## Lu2TiO5 in No. 62
DFT-r2SCAN results
electron density of states mass: 5.1 m_e
effective density of conduction states at 300 K: 2.9e+20 per cm³
distance to the next conduction band: 0.00 eV
hole mass: 2.3 m_e
hole density of states mass: 5.9 m_e
effective density of valence states at 300 K: 3.6e+20 per cm³

## Ce3NiSiS7 in P63
DFT-r2SCAN results
states at the Fermi level per eV per atom of its element (Ce 5d): 0.091
states at the Fermi level per eV per atom of its element (Ce 4f): 1.02
states at the Fermi level per eV per atom of its element (Ni 3d): 0.88
states at the Fermi level per eV per atom of its element (Si 3p): 0.006
states at the Fermi level per eV per atom of its element (S 3p): 0.054

## Zn2VO3(PO4) in No. 8
DFT-r2SCAN results
elastic constant (C46): -17.7 GPa

## GdUIr2 in No. 11
DFT-r2SCAN results
mean Bader charge (Gd): 1.54 e
mean Bader charge (U): 1.45 e
mean Bader charge (Ir): -1.49 e

## AcIrAsO in No. 129
DFT-r2SCAN results
states at the Fermi level: 0.30 per eV per atom

## LaCu2GaGe in P4/nmm
DFT-r2SCAN results
remark: metallic, and in good metals electrons carry most of the heat
bulk over shear modulus: 1.75
longitudinal sound speed: 4.83 km/s
transverse sound speed: 2.75 km/s
mean sound speed: 3.06 km/s
Debye temperature: 347 K
minimum lattice thermal conductivity: 0.83 W/(m K)

## Ca4AuBi2 in No. 166
r2SCAN+rVV10 results
reflectance (450 nm): 55 %
reflectance (550 nm): 40 %
reflectance (633 nm): 34 %
reflectance (650 nm): 34 %

## ordered YTe0.75S0.25 in No. 166
r2SCAN+rVV10 results
mean Bader charge (Y): 1.63 e
mean Bader charge (Te): -1.56 e
mean Bader charge (S): -1.85 e